compound, symmetry, system, theory, remark, top zone-centre optical mode [cm^-1]
monoclinic C3H3IN2O3, P21/m, pressurized to 1.5 GPa, MACE-MPA-0+D3(BJ) (machine-learned potential), without LO-TO splitting, 3062
orthorhombic ordered HgSe0.4Te0.6, Immm, -, PET-OMat-S (machine-learned potential), without LO-TO splitting, 119